First-principles data

Within r2SCAN+rVV10//rev-vdW-DF2, the reaction SiClF* → SiCl* + F* on Co/Si-terminated CoSi(100) (remark: not checked against measurements; the slab's lower magnetic state isn't used) is found to have a ΔE_rxn (species adsorbed separately) of 0.34 eV.
Within optB88-vdW//rev-vdW-DF2, the reaction Rh(CH3C(O)CHC(CH2)O)(cod)* → Rh(cod)* + CH3C(O)CHC(CH2)O* on Rh(111) (cod: 1,5-cyclooctadiene) (remark: this method puts whole depositions too far uphill) is found to have a ΔE_rxn (species adsorbed separately) of 0.01 eV.
Within HSE06-D3(BJ)//r2SCAN+rVV10, the reaction Ru(tmm)(CO)3 → Ru(tmm)(CO)2* + CO (Ru(tmm)(CO)3 = tricarbonyl(trimethylenemethane)ruthenium) on amorphous TiO2 surface with an OH density of 4.1 nm⁻² (1.46 nm² cell) (remark: not checked against measurements; one patch of a glass that a learned potential made) is found to have an adsorbed-product state energy with respect to the isolated reactants of 0.32 eV, an E(separated products) − E(separated reactants) of 0.64 eV, a reaction energy from the separated reactants to the separated products, with the surface annealed of 0.58 eV and a product desorption energy of 0.31 eV.
splitting of chemisorbed SiH2I2 into adsorbed SiHI2 and a hydrogen adatom on Si-terminated CoSi2(111) was studied in r2SCAN+rVV10//rev-vdW-DF2 (remark: not checked against measurements), where its ΔE_rxn (species adsorbed separately) equals -1.42 eV.
the reaction Me-amd* → CH3CNCH3* + CH3N* on Al/Sc-terminated Al3Sc(111) (Me-amd: N,N'-dimethylacetamidinate) was studied in optB88-vdW//rev-vdW-DF2 (remark: not checked against measurements), where its ΔE_rxn (species adsorbed separately) equals -0.98 eV.
Within rev-vdW-DF2//r2SCAN+rVV10, the reaction N-H* + BCl3 → N-BCl2* + HCl on amorphous Si3N4 with 4.3 NH2 and 4.3 NH per nm² (1.16 nm² cell) (remark: not checked against measurements; its edge-sharing tetrahedra may be unusually reactive; one patch of a glass that a learned potential made; the adsorbed by-product has given its proton to another atom; the slab has a lower form) is found to have an adsorbed-product state energy with respect to the isolated reactants of -1.33 eV and a product desorption energy of 0.81 eV.
The etch step (*Si)3SiCl + HF(g) → (*Si)2SiClF + *SiH (HF breaking the Si-Si back bond) on (111) surface of silicon with one Cl atop every top-layer Si atom (1.15 nm² cell) was studied in rev-vdW-DF2//r2SCAN+rVV10 (remark: not checked against measurements; other bonds change too), where its product energy with respect to the separated reactants equals 0.26 eV.
The etch step O3(g) → O (on 1 Ir) + O2 (on 2 Ir) (O3 breaking its O-O bond) on clean (111) surface of iridium (1.02 nm² cell) was studied in RPBE//r2SCAN+rVV10 (remark: not checked against measurements; its electronic state is in doubt), where its product energy with respect to the separated reactants equals -2.63 eV.
The reaction Si-H* + MoOCl4 → Si-MoOCl3* + HCl on H/4H-SiC(0001) (one H on every first-layer Si) (0.98 nm² cell) was studied in optB88-vdW//r2SCAN+rVV10 (remark: not checked against measurements; on the hexagonally stacked one of this polytype's two terraces; the product isn't quite the equation's), where its E(separated products) − E(separated reactants) equals 1.69 eV.
The reaction Hf-O + HBr → Hf-Br + H-O of one molecule with one Hf-O bond in amorphous HfO2 (at one 2.21 Å bond picked for a low transition state, with the attacked Hf bonded to 7 O, and the leaving O to 3 Hf at angles of 93° and 122° to the bond) was studied in r2SCAN on r2SCAN+rVV10 geometries (remark: the same calculation in r2SCAN+rVV10 missed its lab check on reaction energies; a learned potential made the glass; other bonds change too; the search is unsure in glasses with a metal; the molecule splits at another bond first; the attacked bond doesn't fully break), where its ΔE_r with respect to the isolated gas molecule and the empty glass host (exothermic if < 0) equals 1.74 eV.
Within r2SCAN+rVV10//rev-vdW-DF2, the reaction Mo(Cp)* + H* → Mo* + CpH* on Mo(110) (remark: this method puts whole depositions too far uphill) is found to have a ΔE_rxn (species adsorbed separately) of 0.68 eV.
Within RPBE//rev-vdW-DF2, SiCl2F(ads) → SiCl2(ads) + F(ads) on NiSi(111) with mixed Ni/Si termination (remark: not checked against measurements) is found to have a ΔE_rxn (species adsorbed separately) of -0.41 eV.